First-principles data

an Ru atom dissolved interstitially in amorphous TiSi₂O₆ (charge -1, mean over cells' lowest sites) was studied in r2SCAN (remark: this method missed its lab check; a learned potential made the glass), where its distance from Ru to its nearest atom equals 1.99 Å.
Within r2SCAN, an Ru atom dissolved interstitially in amorphous TeO₂ (charge +1, mean over cells' lowest sites) (remark: this method missed its lab check; a learned potential made the glass) is found to have a distance from Ru to its nearest atom of 1.98 Å.